Simulation summary

crystal; case; theory; remark; bond length Cl-Nb [Å]; bond length Cl-Hf (to the surface) [Å]; height above the adsorbate-free surface's top heavy atom [Å]
HfO2(-111) (monoclinic, clean surface); "Cl atom (in Cl4Nb; bonded to Nb, and to Hf of the surface; one of 3 alike) of reacted NbCl5 (split into Cl4Nb (on Hf and O) and Cl (on Hf)), coverage 0.76 × 10¹⁴ cm⁻²"; r²SCAN+rVV10; other products may be lower; 2.55; 2.84; 1.5